Crystal & System & Functional & Remark & Trap level E_t(+1/-1) above E_V of monoclinic HfO2 [eV] \\
\hline
interstitial H near the interface of monoclinic HfO2(001) on amorphous SiO2 & 0.5 Å into the amorphous SiO2 from interface 2, bonded to 1 O at charge +1, bonded to 2 Hf at charge -1 & HISS & one site in one model; the same calculation in HSE06 missed its lab check & 4.82 \\